Computed values

## Nb2W2Mo3 (space group C2/m)
DFT-PBEsol results
density of states within about 0.2 eV of the Fermi level: 0.498 states/eV per atom

## Bi$_2$O$_2$Te (space group I4/mmm, no. 139), Y-on-Bi substitution, 1/10 substitution
DFT-PBEsol results
lattice constant a: 3.959 Å
lattice constant c: 12.59 Å
mean distance from the doped site to its 4 nearest neighbours: 2.253 Å
change in volume per atom: -0.669 %

## CrGaSe$_3$ (space group P-1, no. 2), Ge-on-Ga substitution, 1/6 substitution
SCAN+rVV10 results
net spin moment of the cell: 17 μB
largest spin moment on one atom: 3.064 μB

## LaCoAl(100) surface (space group Pbcm, no. 57), t$_{film}$ = 5.6 Å
vdW-DF3-opt1 results
density of states within about 0.2 eV of the Fermi level: 0.777 states/eV per atom

## TaNbMoAl9 (space group Cm), neutral Al vacancy (next to 8 Al, 1 Mo and 3 Nb), 36-atom cell
r²SCAN+rVV10 results
density of states within about 0.4 eV of the Fermi level: 0.215 states/eV per atom
net spin moment of the cell: 0.000 μB
largest spin moment on one atom: 0.000 μB

## TiNi8 (space group I4/mmm)
SOGGA results
remark: doubtful: it includes the strain energy of another functional's geometry
formation energy: -0.21 eV/atom

## Hf2ZrS3Se3 (space group P31m)
rVV10 results
formation energy: -1.49 eV/atom

## ScTaO$_4$ (space group P2/m, no. 10), freestanding sheet, number of layers: 2
r²SCAN+D3(BJ) results
share of 589 nm light that the free film absorbs: 0.000 %
share of 193 nm light that the free film absorbs: 15.24 %

## TiNbCN(100) surface (space group C2/m, no. 12), t$_{film}$ = 8.7 Å
DFT-r2SCAN results
work function: 3.18 eV

## zinc-blende MgSe, Ge-on-Mg substitution, 1/27 substitution
DFT-r2SCAN results
lattice constant a: 5.962 Å
mean distance from the doped site to its 4 nearest neighbours: 2.707 Å
change in volume per atom: 0.737 %

## Ta$_3$Mo (space group I4/mmm, no. 139)
DFT-r2SCAN results
density of states within about 0.4 eV of the Fermi level: 1.034 states/eV per atom

## MoW$_5$S$_3$Te$_9$ (space group Cm, no. 8), two solute atoms far from each other
DFT-HSE06 results
computed widest gap near the Fermi level: 0.436 eV
computed gap between filled and empty levels: 0.436 eV